Relaxed structures from a DFT study of vanadium (V, which isn't a vacancy) on Ga's site in Ga3AlP4 (P-43m)

They can include metastable forms and reference structures, such as a clean host or a free molecule. Learned potentials proposed many of the starting structures, and made any amorphous part.

A periodic cell (Al6Ga17P24V, net moment 2 μB), relaxed in HSE06:
48
Lattice="-5.4595 -5.4595 5.4595 -5.4595 5.4595 5.4595 -5.4595 0 -10.9189" pbc="T T T"
P -9.557 -1.366 -6.819
P -6.833 1.35 -6.816
Ga -8.18 -2.729 -5.467
Al -5.451 -0.003 -5.454
Ga -8.195 2.73 -5.453
P -9.543 -4.106 -4.098
P -6.821 -1.366 -4.095
P -9.553 1.366 -4.093
V -10.919 -2.721 -2.726
Ga -8.176 0.009 -2.736
Ga -2.73 -0.007 -2.73
Ga -10.916 2.732 -2.729
P -4.097 -1.366 -1.362
P -12.281 1.366 -1.367
P -6.817 1.368 -1.364
P -9.55 4.091 -1.36
P -9.54 -1.35 -1.35
Ga -8.178 -2.735 0.008
Al -10.918 0.012 0.007
Al -5.456 0.002 0.002
Al -0.003 0 -0.004
Ga -8.184 2.727 0.001
P -9.548 -4.095 1.369
P -12.276 -1.367 1.361
P -6.818 -1.364 1.367
P -9.546 1.369 1.37
P -4.093 1.364 1.365
P -6.819 4.094 1.364
Ga -10.915 -2.731 2.727
Ga -5.457 -2.732 2.733
Ga -13.639 -0.012 2.733
Ga -8.185 -0.004 2.729
Ga -2.733 -0.013 2.726
Ga -10.917 2.729 2.73
Ga -5.458 2.728 2.727
P -6.827 -4.096 4.088
P -9.554 -1.361 4.091
P -12.278 1.364 4.095
P -6.826 1.369 4.091
P -4.096 4.093 4.095
Ga -8.196 -2.736 5.448
Al -10.919 0.001 5.459
Al -5.457 0.011 5.454
Ga -8.19 2.728 5.459
P -6.836 -1.352 6.81
P -9.557 1.368 6.823
P -6.821 4.091 6.821
Ga -8.198 0.008 8.194

A periodic cell (Al6Ga17P24V, charge -1, net moment 3 μB), relaxed in HSE06:
48
Lattice="-5.4595 -5.4595 5.4595 -5.4595 5.4595 5.4595 -5.4595 0 -10.9189" pbc="T T T"
P -6.813 -1.341 -9.555
Ga -8.209 -0.014 -8.167
P -6.924 1.302 -6.713
Ga -8.155 -2.74 -5.486
Al -5.479 -0.011 -5.433
Ga -8.225 2.731 -5.425
P -9.497 -4.091 -4.157
P -12.262 -1.36 -4.105
P -6.819 -1.383 -4.073
P -9.574 1.364 -4.073
V -10.957 -2.848 -2.692
Ga -5.462 -2.737 -2.71
Ga -8.193 -0.007 -2.714
Ga -2.728 0.005 -2.731
Ga -10.919 2.734 -2.726
P -6.832 -4.101 -1.354
P -9.55 -1.363 -1.379
P -4.092 -1.359 -1.356
P -12.259 1.359 -1.384
P -6.811 1.379 -1.374
P -9.555 4.119 -1.368
Ga -8.194 -2.694 -0.011
Al -16.344 0.01 -0.009
Al -10.889 -0.01 -0.022
Al -5.459 0.014 0.001
Ga -8.193 2.738 -0.014
P -9.543 -4.094 1.355
P -12.266 -1.367 1.353
P -6.815 -1.355 1.371
P -9.558 1.378 1.365
P -4.081 1.365 1.354
P -6.822 4.103 1.353
Ga -10.906 -2.725 2.716
Ga -5.467 -2.735 2.739
Ga -13.642 0.007 2.693
Ga -8.182 0.019 2.727
Ga -5.449 2.733 2.712
P -6.831 -4.099 4.103
P -9.553 -1.351 4.084
P -4.111 -1.382 4.104
P -6.809 1.382 4.088
Ga -8.176 -2.693 5.463
Al -10.913 0.012 5.456
Al -5.47 -0.003 5.468
Ga -8.176 2.739 5.467
P -9.554 1.375 6.828
Ga -8.166 -0.013 8.161
P -9.551 -1.368 9.537

A periodic cell (Al6Ga17P24V, charge -2, net moment 4 μB), relaxed in HSE06:
48
Lattice="-5.4595 -5.4595 5.4595 -5.4595 5.4595 5.4595 -5.4595 0 -10.9189" pbc="T T T"
P -6.817 -1.346 -9.545
Ga -8.2 -0.001 -8.149
P -9.558 -1.392 -6.799
P -6.877 1.333 -6.782
Ga -8.172 -2.78 -5.458
Al -5.492 0.012 -5.464
Ga -8.206 2.691 -5.461
Al -10.885 -5.436 -5.442
P -9.535 -4.081 -4.118
P -6.817 -1.382 -4.091
P -9.568 1.345 -4.081
V -10.932 -2.736 -2.686
Ga -5.468 -2.729 -2.714
Ga -8.187 -0.02 -2.71
Ga -2.732 0.003 -2.732
Ga -10.918 2.714 -2.731
P -6.83 -4.1 -1.356
P -4.093 -1.36 -1.35
P -12.262 1.339 -1.383
P -6.802 1.389 -1.377
P -9.559 4.116 -1.375
P -9.498 -1.357 -1.33
Ga -8.177 -2.7 0.01
Al -10.881 -0.022 -0.019
Al -5.462 0.016 0.007
Ga -8.197 2.743 -0.021
P -12.282 -1.372 1.337
P -9.548 -4.098 1.353
P -6.798 -1.353 1.394
P -9.556 1.384 1.369
P -4.084 1.361 1.356
P -6.823 4.104 1.351
Ga -10.915 -2.713 2.698
Ga -13.655 0.018 2.68
Ga -8.181 0.025 2.73
Ga -5.445 2.737 2.713
Ga -5.462 -2.732 2.761
P -6.835 -4.107 4.104
P -9.57 -1.348 4.063
P -6.803 1.385 4.09
P -4.099 4.09 4.09
Ga -8.194 -2.7 5.45
Al -10.913 0.012 5.449
Al -5.48 -0.029 5.479
Ga -8.171 2.738 5.475
P -6.843 -1.38 6.783
P -9.564 1.377 6.831
Ga -8.172 -0.031 8.152

A periodic cell (Al6Ga17P24V, charge -4), relaxed in HSE06 with forces of up to 0.10 eV/Å left:
48
Lattice="-5.4595 -5.4595 5.4595 -5.4595 5.4595 5.4595 -5.4595 0 -10.9189" pbc="T T T"
P -6.813 -1.352 -9.551
Ga -8.184 -0.031 -8.143
P -9.565 -1.381 -6.794
P -6.824 1.371 -6.841
Ga -8.171 -2.748 -5.456
Al -5.49 0.001 -5.494
Ga -8.177 2.712 -5.476
Al -10.938 -0.035 -5.43
P -9.547 -4.087 -4.113
P -12.235 -1.393 -4.06
P -6.809 -1.367 -4.093
P -4.081 1.345 -4.126
P -9.557 1.351 -4.091
Ga -5.432 2.695 -2.754
V -10.903 -2.771 -2.73
Ga -8.214 -0.025 -2.708
Ga -2.715 0.016 -2.737
Ga -10.903 2.731 -2.73
P -9.558 -1.425 -1.391
P -4.093 -1.366 -1.368
P -12.265 1.348 -1.395
P -6.799 1.363 -1.379
P -9.538 4.098 -1.371
Al -10.884 -0.025 -0.065
Ga -8.176 -2.728 -0.025
Al -16.337 -0.011 0.006
Al -5.44 0.022 0.008
Ga -8.188 2.695 -0.018
P -12.243 -1.383 1.333
P -6.809 4.089 1.341
P -6.805 -1.363 1.366
P -9.569 1.357 1.357
P -4.071 1.355 1.357
Ga -5.46 -2.73 2.741
Ga -13.647 -0.014 2.657
Ga -8.175 0.032 2.723
Ga -10.922 2.699 2.733
Ga -5.438 2.726 2.706
P -6.824 -4.101 4.104
P -9.545 -1.369 4.079
P -12.286 1.336 4.08
P -6.803 1.373 4.084
Al -10.902 0.02 5.446
Ga -8.164 -2.685 5.479
Ga -8.176 2.74 5.458
P -9.563 1.38 6.815
Ga -8.169 -0.039 8.142
P -9.548 -1.369 9.548

A periodic cell (Al6Ga17P24V, charge -3, net moment 5 μB), relaxed in HSE06:
48
Lattice="-5.4595 -5.4595 5.4595 -5.4595 5.4595 5.4595 -5.4595 0 -10.9189" pbc="T T T"
P -6.818 -1.353 -9.544
Ga -8.194 -0.011 -8.139
P -9.575 -1.39 -6.792
P -6.863 1.328 -6.784
Ga -8.182 -2.779 -5.452
Al -5.487 0.005 -5.463
Ga -8.192 2.678 -5.468
P -9.511 -4.137 -4.14
P -6.826 -1.378 -4.085
P -12.284 -1.344 -4.089
P -9.567 1.348 -4.079
V -10.911 -2.8 -2.729
Ga -5.473 -2.724 -2.714
Ga -8.191 -0.008 -2.699
Ga -2.729 0.001 -2.73
Ga -10.917 2.703 -2.73
P -6.84 -4.102 -1.363
P -4.098 -1.35 -1.353
P -9.549 -1.34 -1.365
P -12.266 1.349 -1.379
P -6.794 1.394 -1.367
P -9.559 4.107 -1.373
Ga -8.208 -2.682 -0.025
Al -16.35 0.001 0.004
Al -10.885 -0.012 -0.021
Al -5.457 0.014 0.01
Ga -8.195 2.748 -0.014
P -9.542 -4.097 1.348
P -12.259 -1.391 1.334
P -6.819 -1.344 1.376
P -9.559 1.389 1.374
P -4.074 1.357 1.36
P -6.818 4.108 1.356
Ga -10.896 -2.713 2.708
Ga -13.641 -0.013 2.681
Ga -8.186 0.024 2.731
Ga -5.441 2.734 2.712
Ga -5.476 -2.716 2.751
P -6.831 -4.098 4.11
P -9.556 -1.343 4.087
P -6.812 1.389 4.087
P -4.09 4.08 4.085
Ga -8.164 -2.682 5.484
Al -10.921 0.014 5.45
Al -5.489 -0.014 5.486
Ga -8.178 2.748 5.472
P -9.579 1.392 6.824
Ga -8.183 -0.006 8.158

A periodic cell (Al6Ga17P24V, charge -4, net moment 2 μB), relaxed in HSE06:
48
Lattice="-5.4595 -5.4595 5.4595 -5.4595 5.4595 5.4595 -5.4595 0 -10.9189" pbc="T T T"
P -6.816 -1.335 -9.543
Ga -8.201 0.013 -8.152
P -9.549 -1.386 -6.799
P -6.886 1.35 -6.764
Ga -8.15 -2.781 -5.477
Al -5.481 0.023 -5.46
Al -10.891 -5.425 -5.443
Ga -8.225 2.692 -5.44
P -9.526 -4.059 -4.128
P -6.806 -1.385 -4.101
P -9.582 1.333 -4.071
V -10.943 -2.762 -2.694
Ga -8.186 -0.033 -2.711
Ga -2.732 0.003 -2.731
Ga -10.917 2.719 -2.729
P -6.824 -4.095 -1.354
P -4.096 -1.355 -1.354
P -12.25 1.327 -1.391
P -6.806 1.38 -1.37
P -9.56 4.127 -1.372
P -9.506 -1.389 -1.34
Ga -8.161 -2.699 0.02
Al -10.878 -0.035 -0.025
Al -5.456 0.018 0.007
Ga -8.192 2.75 -0.024
P -12.289 -1.368 1.335
P -9.543 -4.093 1.358
P -6.783 -1.344 1.399
P -9.547 1.375 1.355
P -4.09 1.369 1.357
P -6.822 4.108 1.355
Ga -10.925 -2.718 2.699
Ga -13.651 0.03 2.683
Ga -8.182 0.022 2.729
Ga -10.916 2.721 2.737
Ga -5.456 2.731 2.722
Ga -5.451 -2.733 2.758
P -6.837 -4.1 4.101
P -9.586 -1.341 4.061
P -6.817 1.378 4.1
P -4.106 4.088 4.104
Ga -8.208 -2.7 5.436
Al -10.918 0.014 5.451
Al -5.482 -0.034 5.476
Ga -8.175 2.749 5.477
P -6.843 -1.397 6.783
P -9.559 1.372 6.825
Ga -8.173 -0.041 8.155

A periodic cell (Al6Ga17P24V, charge -4, net moment 4 μB), relaxed in HSE06:
48
Lattice="-5.4595 -5.4595 5.4595 -5.4595 5.4595 5.4595 -5.4595 0 -10.9189" pbc="T T T"
P -6.81 -1.354 -9.545
Ga -8.192 -0.004 -8.146
P -9.57 -1.389 -6.795
P -6.87 1.328 -6.773
Ga -8.178 -2.792 -5.455
Al -5.487 0.009 -5.454
Ga -8.198 2.668 -5.462
P -9.517 -4.13 -4.144
P -12.278 -1.356 -4.093
P -6.829 -1.382 -4.083
P -9.573 1.348 -4.079
V -10.913 -2.819 -2.718
Ga -5.475 -2.725 -2.717
Ga -8.19 -0.002 -2.693
Ga -2.729 -0.01 -2.73
Ga -10.916 2.69 -2.728
P -6.848 -4.102 -1.365
P -9.546 -1.347 -1.363
P -4.104 -1.346 -1.361
P -12.265 1.349 -1.377
P -6.797 1.394 -1.36
P -9.566 4.109 -1.37
Ga -8.204 -2.673 -0.016
Al -16.351 0.005 -0.004
Al -10.876 -0.009 -0.016
Al -5.449 0.008 0.007
Ga -8.199 2.761 -0.012
P -12.261 -1.388 1.333
P -9.545 -4.097 1.352
P -6.806 -1.333 1.381
P -9.554 1.385 1.373
P -4.069 1.358 1.359
P -6.816 4.113 1.364
Ga -10.904 -2.708 2.707
Ga -13.647 -0.004 2.682
Ga -8.185 0.009 2.731
Ga -5.44 2.735 2.716
Ga -5.466 -2.713 2.75
P -6.825 -4.1 4.104
P -9.569 -1.332 4.085
P -6.816 1.385 4.088
P -4.088 4.077 4.085
Ga -8.164 -2.675 5.473
Al -10.93 0.008 5.452
Al -5.495 -0.011 5.476
Ga -8.175 2.764 5.467
P -9.573 1.389 6.815
Ga -8.18 -0.007 8.151

A periodic cell (Al6Ga17P24V, charge -3, net moment 3 μB), relaxed in HSE06 with forces of up to 0.11 eV/Å left:
48
Lattice="-5.4595 -5.4595 5.4595 -5.4595 5.4595 5.4595 -5.4595 0 -10.9189" pbc="T T T"
P -6.814 -1.344 -9.546
Ga -8.198 0.014 -8.156
P -9.543 -1.39 -6.801
P -6.866 1.345 -6.782
Al -10.894 -5.434 -5.456
Ga -8.165 -2.797 -5.461
Al -5.483 0.019 -5.454
Ga -8.212 2.672 -5.456
P -9.544 -4.078 -4.121
P -6.814 -1.387 -4.098
P -9.576 1.337 -4.077
V -10.929 -2.728 -2.694
Ga -5.464 -2.729 -2.719
Ga -8.182 -0.023 -2.707
Ga -2.732 -0.011 -2.731
Ga -10.917 2.707 -2.73
P -6.827 -4.096 -1.35
P -4.099 -1.353 -1.351
P -12.257 1.334 -1.384
P -6.806 1.386 -1.369
P -9.561 4.118 -1.372
P -9.499 -1.366 -1.322
Ga -8.169 -2.695 0.023
Al -10.883 -0.024 -0.008
Al -5.461 0.01 0.008
Ga -8.197 2.755 -0.02
P -12.296 -1.373 1.338
P -9.543 -4.098 1.363
P -6.788 -1.345 1.402
P -9.549 1.38 1.364
P -4.088 1.366 1.35
P -6.821 4.11 1.354
Ga -10.927 -2.71 2.696
Ga -13.653 0.03 2.688
Ga -8.183 0.013 2.729
Ga -5.45 2.736 2.718
Ga -5.449 -2.726 2.761
P -6.835 -4.104 4.094
P -9.582 -1.34 4.059
P -6.814 1.379 4.094
P -4.099 4.081 4.096
Ga -8.201 -2.695 5.436
Al -10.915 0.007 5.45
Al -5.482 -0.03 5.466
Ga -8.173 2.752 5.474
P -6.846 -1.388 6.775
P -9.558 1.374 6.824
Ga -8.175 -0.034 8.152

A periodic cell (Al6Ga17P24V, charge +2), relaxed in DD-RSH-CAM:
48
Lattice="-5.4595 -5.4595 5.4595 -5.4595 5.4595 5.4595 -5.4595 0 -10.9189" pbc="T T T"
P -6.77 1.422 -6.88
Ga -8.17 -2.67 -5.481
Al -10.879 0.006 -5.467
Al -5.401 0.013 -5.464
Ga -8.203 2.79 -5.44
P -6.796 -1.343 -4.119
P -9.544 1.369 -4.11
P -4.101 1.373 -4.079
P -9.615 -4.029 -4.031
P -12.23 -1.412 -4.044
Ga -8.16 0.016 -2.781
V -10.922 -2.717 -2.722
Ga -13.672 0.016 -2.678
Ga -2.726 -0.009 -2.73
Ga -10.915 2.735 -2.731
Ga -5.46 2.728 -2.701
P -9.604 -1.409 -1.412
P -4.089 -1.369 -1.368
P -6.83 1.339 -1.358
P -9.553 4.083 -1.358
P -12.288 1.374 -1.348
Ga -8.165 -2.783 0.015
Al -10.955 0.007 0.008
Al -5.453 -0.014 -0.011
Al -0.054 0.013 0.006
Ga -8.179 2.716 0.006
P -6.829 -1.359 1.341
P -9.545 1.334 1.344
P -12.28 -1.349 1.382
P -4.122 1.369 1.371
P -6.823 4.09 1.366
Ga -5.452 -2.732 2.7
Ga -8.187 -0.018 2.73
Ga -2.739 -0.01 2.668
Ga -10.89 2.727 2.708
Ga -13.635 -0.009 2.791
Ga -5.483 2.727 2.75
P -6.811 -4.085 4.08
P -9.545 -1.359 4.119
P -4.094 -1.351 4.081
P -6.826 1.333 4.115
P -12.253 1.37 4.088
P -4.121 4.117 4.12
Ga -8.209 -2.784 5.442
Ga -8.194 2.716 5.45
Al -10.922 -0.012 5.47
P -9.542 1.339 6.816
P -6.82 4.081 6.817

A periodic cell (Al6Ga17P24V, charge +1, net moment 1 μB), relaxed in DD-RSH-CAM:
48
Lattice="-5.4595 -5.4595 5.4595 -5.4595 5.4595 5.4595 -5.4595 0 -10.9189" pbc="T T T"
P -6.825 1.368 -6.858
P -9.574 4.114 -6.802
Ga -8.178 -2.701 -5.467
Al -10.896 -0.001 -5.456
Al -5.422 0.012 -5.47
Ga -8.197 2.76 -5.452
P -9.56 -4.083 -4.053
P -12.285 -1.37 -4.06
P -6.802 -1.347 -4.117
P -9.547 1.368 -4.104
Ga -8.156 0.022 -2.762
V -10.921 -2.72 -2.72
Ga -13.675 0.02 -2.699
Ga -2.726 -0.008 -2.729
Ga -10.916 2.733 -2.73
P -9.548 -1.365 -1.396
P -4.094 -1.367 -1.365
P -12.285 1.37 -1.355
P -6.818 1.363 -1.364
P -9.549 4.09 -1.363
Ga -8.169 -2.76 0.001
Al -10.939 0 -0.002
Al -5.46 -0.007 -0.012
Al -0.033 0.013 0.011
Ga -8.184 2.723 0.004
P -6.829 -1.357 1.348
P -9.552 1.345 1.349
P -9.55 -4.092 1.367
P -12.271 -1.366 1.369
P -4.119 1.359 1.365
P -6.82 4.092 1.365
Ga -10.904 -2.73 2.743
Ga -5.467 -2.731 2.715
Ga -8.187 -0.007 2.73
Ga -2.75 -0.017 2.699
Ga -10.904 2.729 2.715
Ga -5.47 2.729 2.744
Ga -13.626 -0.013 2.757
P -6.821 -4.09 4.092
P -9.545 -1.357 4.111
P -4.104 -1.367 4.095
P -6.82 1.344 4.11
P -12.254 1.359 4.094
Ga -8.204 -2.76 5.456
Al -10.914 -0.007 5.471
Ga -8.189 2.723 5.454
P -9.554 1.362 6.822
P -6.823 4.089 6.822

A periodic cell (Al6Ga17P24V, net moment 2 μB), relaxed in DD-RSH-CAM:
48
Lattice="-5.4595 -5.4595 5.4595 -5.4595 5.4595 5.4595 -5.4595 0 -10.9189" pbc="T T T"
P -6.835 1.341 -6.805
Ga -8.178 -2.729 -5.466
Al -5.458 -0.007 -5.453
Ga -8.197 2.729 -5.453
P -9.544 -4.114 -4.111
P -6.814 -1.368 -4.09
P -9.558 1.362 -4.094
P -4.091 1.355 -4.101
V -10.919 -2.724 -2.725
Ga -5.457 -2.729 -2.715
Ga -8.175 0.009 -2.732
Ga -2.725 -0.004 -2.73
Ga -10.917 2.733 -2.73
P -4.091 -1.36 -1.355
P -12.275 1.363 -1.363
P -6.808 1.367 -1.365
P -9.555 4.098 -1.359
P -9.54 -1.34 -1.343
Ga -8.179 -2.729 0.007
Al -10.915 0.012 0.008
Al -5.458 0 -0.001
Ga -8.189 2.724 -0.004
P -12.271 -1.366 1.357
P -6.817 -1.356 1.366
P -9.558 1.37 1.371
P -4.094 1.356 1.356
P -6.821 4.097 1.353
Ga -10.908 -2.73 2.722
Ga -5.466 -2.731 2.736
Ga -13.641 -0.012 2.727
Ga -8.189 0.001 2.731
Ga -2.736 -0.013 2.731
Ga -5.454 2.732 2.717
P -6.822 -4.102 4.104
P -9.56 -1.358 4.095
P -4.105 -1.368 4.103
P -12.281 1.355 4.102
P -6.814 1.369 4.086
P -4.098 4.094 4.092
Ga -8.194 -2.728 5.452
Al -10.917 0.002 5.461
Al -5.458 0.012 5.452
Ga -8.184 2.723 5.459
Al -5.457 5.452 5.456
P -6.832 -1.341 6.803
P -9.563 1.368 6.824
P -6.822 4.097 6.819
Ga -8.196 0.009 8.19

A periodic cell (Al6Ga17P24V, charge -1, net moment 3 μB), relaxed in DD-RSH-CAM:
48
Lattice="-5.4595 -5.4595 5.4595 -5.4595 5.4595 5.4595 -5.4595 0 -10.9189" pbc="T T T"
P -6.81 -1.338 -9.559
P -6.934 1.275 -6.692
Ga -8.155 -2.741 -5.487
Al -5.476 -0.02 -5.424
Ga -8.227 2.733 -5.424
P -9.495 -4.107 -4.169
P -6.818 -1.385 -4.069
P -9.578 1.362 -4.077
V -10.966 -2.856 -2.685
Ga -5.463 -2.739 -2.704
Ga -8.191 -0.001 -2.713
Ga -2.728 0.003 -2.73
Ga -10.919 2.736 -2.727
P -4.095 -1.356 -1.352
P -9.546 -1.347 -1.369
P -12.255 1.357 -1.38
P -6.804 1.378 -1.371
P -9.556 4.122 -1.366
P -6.834 -4.105 -1.349
Ga -8.193 -2.688 -0.01
Al -16.342 0.004 -0.016
Al -10.885 -0.003 -0.016
Al -5.458 0.014 0.002
Ga -8.192 2.738 -0.014
P -12.259 -1.364 1.348
P -4.08 1.363 1.347
P -6.82 4.106 1.35
P -9.542 -4.097 1.351
P -6.809 -1.352 1.371
P -9.557 1.38 1.368
Ga -10.904 -2.726 2.713
Ga -5.469 -2.737 2.742
Ga -13.639 0.005 2.691
Ga -8.182 0.017 2.728
Ga -5.448 2.733 2.706
Ga -2.754 -0.019 2.75
P -6.83 -4.103 4.107
P -4.116 -1.38 4.108
P -9.559 -1.348 4.085
P -6.81 1.386 4.084
Ga -8.175 -2.688 5.46
Al -10.914 0.012 5.456
Al -5.473 0.006 5.459
Ga -8.177 2.739 5.468
P -6.803 -1.344 6.8
P -9.56 1.373 6.825
Ga -8.166 -0.009 8.158
P -9.551 -1.367 9.532

A periodic cell (Al6Ga17P24V, charge -2, net moment 4 μB), relaxed in DD-RSH-CAM:
48
Lattice="-5.4595 -5.4595 5.4595 -5.4595 5.4595 5.4595 -5.4595 0 -10.9189" pbc="T T T"
P -6.804 -1.346 -9.557
P -6.933 1.252 -6.695
Ga -8.165 -2.765 -5.47
Al -5.463 -0.019 -5.425
Ga -8.222 2.712 -5.435
P -9.519 -4.099 -4.145
P -6.808 -1.391 -4.076
P -9.571 1.361 -4.08
V -10.986 -2.834 -2.663
Ga -8.177 0.001 -2.718
Ga -2.733 -0.006 -2.73
Ga -10.92 2.716 -2.725
P -4.103 -1.351 -1.352
P -9.531 -1.341 -1.364
P -12.265 1.355 -1.374
P -6.805 1.382 -1.37
P -9.557 4.115 -1.373
Ga -8.19 -2.685 -0.009
Al -16.349 0.015 -0.01
Al -10.884 -0.001 -0.014
Al -5.457 0.012 0.002
Ga -8.192 2.75 -0.014
P -12.265 -1.365 1.344
P -4.082 1.367 1.35
P -9.545 -4.092 1.352
P -6.802 -1.344 1.374
P -9.554 1.375 1.361
P -6.817 4.114 1.355
Ga -10.908 -2.713 2.712
Ga -5.468 -2.734 2.741
Ga -13.642 0.017 2.69
Ga -8.181 0.009 2.729
Ga -2.757 -0.019 2.742
Ga -5.449 2.739 2.712
Ga -10.921 2.719 2.751
P -6.829 -4.106 4.103
P -4.112 -1.392 4.104
P -9.566 -1.34 4.084
P -12.29 1.354 4.111
P -6.806 1.382 4.087
Ga -8.173 -2.688 5.457
Al -10.916 0.006 5.457
Al -5.465 0.008 5.451
Ga -8.171 2.749 5.463
P -6.806 -1.34 6.784
P -9.555 1.376 6.818
Ga -8.17 -0.007 8.154
P -9.553 -1.366 9.539

A periodic cell (Al6Ga17P24V, charge -4), relaxed in DD-RSH-CAM:
48
Lattice="-5.4595 -5.4595 5.4595 -5.4595 5.4595 5.4595 -5.4595 0 -10.9189" pbc="T T T"
P -6.811 -1.355 -9.556
Ga -8.177 -0.031 -8.139
P -9.568 -1.377 -6.793
P -6.822 1.364 -6.829
Ga -8.17 -2.746 -5.459
Al -5.494 -0.006 -5.49
Ga -8.176 2.716 -5.474
Al -10.938 -0.031 -5.433
P -9.546 -4.095 -4.126
P -12.241 -1.387 -4.075
P -6.81 -1.365 -4.089
P -9.556 1.349 -4.097
P -4.084 1.341 -4.13
Ga -5.43 2.698 -2.754
V -10.903 -2.769 -2.732
Ga -8.211 -0.024 -2.706
Ga -2.716 0.019 -2.739
Ga -10.901 2.734 -2.734
P -9.561 -1.406 -1.382
P -4.093 -1.363 -1.364
P -12.259 1.348 -1.39
P -6.795 1.364 -1.378
P -9.542 4.101 -1.367
Al -10.882 -0.02 -0.054
Ga -8.18 -2.725 -0.023
Al -16.335 -0.018 0.006
Al -5.442 0.024 0.006
Ga -8.185 2.696 -0.016
P -12.24 -1.376 1.333
P -6.806 4.095 1.338
P -6.802 -1.365 1.362
P -4.071 1.349 1.354
P -9.569 1.361 1.359
Ga -5.462 -2.735 2.742
Ga -13.652 -0.016 2.656
Ga -8.175 0.032 2.721
Ga -10.923 2.7 2.74
Ga -5.44 2.722 2.7
P -6.82 -4.108 4.108
P -9.548 -1.366 4.079
P -12.289 1.336 4.085
P -6.799 1.369 4.084
P -4.092 4.089 4.085
Al -10.903 0.023 5.443
Ga -8.167 -2.692 5.472
Ga -8.178 2.73 5.458
P -9.566 1.373 6.819
Ga -8.165 -0.039 8.146

A periodic cell (Al6Ga17P24V, charge -4, net moment 4 μB), relaxed in DD-RSH-CAM with forces of up to 0.11 eV/Å left:
48
Lattice="-5.4595 -5.4595 5.4595 -5.4595 5.4595 5.4595 -5.4595 0 -10.9189" pbc="T T T"
P -6.816 -1.361 -9.548
Ga -8.185 0.002 -8.163
P -9.552 -1.376 -6.797
P -6.837 1.348 -6.793
Ga -8.153 -2.777 -5.48
Al -5.479 0.008 -5.459
Ga -8.193 2.681 -5.466
P -9.479 -4.212 -4.224
P -6.821 -1.381 -4.091
P -9.56 1.341 -4.094
P -4.072 1.343 -4.119
V -10.822 -2.798 -2.772
Ga -5.462 -2.731 -2.712
Ga -8.197 -0.012 -2.704
Ga -2.711 -0.017 -2.74
Ga -10.899 2.701 -2.738
P -4.095 -1.343 -1.359
P -12.252 1.342 -1.39
P -6.794 1.375 -1.371
P -9.565 4.102 -1.361
P -9.547 -1.317 -1.295
Ga -8.183 -2.706 -0.008
Al -10.899 0.022 0.018
Al -5.452 -0.003 -0.002
Ga -8.191 2.729 -0.016
P -12.26 -1.396 1.342
P -4.073 1.344 1.329
P -6.806 4.105 1.337
P -6.794 -1.351 1.375
P -9.553 1.384 1.38
Ga -10.891 -2.742 2.699
Ga -5.448 -2.716 2.74
Ga -13.635 -0.025 2.698
Ga -8.174 0.001 2.726
Ga -5.446 2.715 2.685
P -6.817 -4.101 4.09
P -9.571 -1.347 4.071
P -12.289 1.347 4.096
P -6.801 1.367 4.083
P -4.104 4.056 4.073
Ga -8.178 -2.688 5.446
Al -10.904 0.003 5.449
Al -5.459 5.416 5.418
Al -5.479 -0.02 5.469
Ga -8.174 2.748 5.452
P -6.836 -1.356 6.81
P -9.556 1.373 6.814
Ga -8.19 -0.019 8.163

A periodic cell (Al6Ga17P24V, charge -3, net moment 5 μB), relaxed in DD-RSH-CAM with forces of up to 0.11 eV/Å left:
48
Lattice="-5.4595 -5.4595 5.4595 -5.4595 5.4595 5.4595 -5.4595 0 -10.9189" pbc="T T T"
P -6.826 -1.353 -9.542
Ga -8.192 -0.003 -8.142
P -9.579 -1.371 -6.791
P -6.847 1.35 -6.788
Ga -8.173 -2.762 -5.471
Al -5.488 0.006 -5.458
Ga -8.199 2.691 -5.457
P -9.475 -4.198 -4.185
P -6.831 -1.37 -4.087
P -9.576 1.354 -4.079
P -4.09 1.356 -4.111
V -10.863 -2.788 -2.778
Ga -5.466 -2.72 -2.717
Ga -8.206 -0.012 -2.703
Ga -2.725 0.006 -2.733
Ga -10.919 2.719 -2.724
P -6.829 -4.097 -1.364
P -4.095 -1.347 -1.355
P -12.264 1.34 -1.377
P -6.804 1.374 -1.364
P -9.565 4.11 -1.356
P -9.556 -1.325 -1.316
Ga -8.197 -2.699 -0.009
Al -10.892 0.014 0.013
Al -5.449 0.018 0.004
Ga -8.187 2.745 -0.012
P -12.252 -1.393 1.341
P -6.809 -1.341 1.364
P -9.546 1.394 1.38
P -4.077 1.355 1.361
P -6.814 4.109 1.356
Ga -10.898 -2.731 2.72
Ga -5.472 -2.714 2.744
Ga -13.625 -0.036 2.702
Ga -8.179 0.022 2.73
Ga -5.451 2.722 2.71
P -6.827 -4.092 4.107
P -9.56 -1.343 4.086
P -6.812 1.38 4.097
P -4.1 4.072 4.084
Al -10.923 0.013 5.447
Al -5.45 5.434 5.444
Ga -8.18 -2.694 5.472
Al -5.489 -0.009 5.49
Ga -8.183 2.743 5.468
P -6.86 -1.326 6.827
P -9.588 1.39 6.812
Ga -8.213 0.01 8.167
